Computed values

free-standing Hf0.5Zr0.5O2 slab (parent phase: tetragonal P42/nmc, orientation: (101), cation layers: 6), indexed on a 3.6 × 3.6 × 5.2 Å cell, Hf and Zr in alternate planes, bare, doped with 2 N for O and 1 O vacancy per 45 Å² cell, dopants in the outermost cation layer by r2SCAN+rVV10 (remark: not checked against measurements; the doped film is only metastable) -> mean number of cations bound to N 3.5, ⟨d_bond⟩ of N 2.130 Å, average Bader effective charge of N -1.67 e, shortest distance from O vacancy to N 3.31 Å, minimum N–N separation 2.75 Å, average bond vector change in regions remote from the dopants 0.01 Å
a free-standing (100) film of 6 cation layers cut from polar orthorhombic (Pca21) HfO2, polar axis c, 1×2 cell, bare, doped with 2 N for O and 1 O vacancy per 51 Å² cell, dopants in the outermost cation layer by r2SCAN+rVV10 (remark: not checked against measurements; the doped film is only metastable) -> mean number of cations bound to N 4, ⟨d_bond⟩ of N 2.130 Å, average Bader effective charge of N -1.66 e, minimum N–N separation 4.86 Å, shortest N–V_O distance 3.92 Å, average bond vector change in regions remote from the dopants 0.03 Å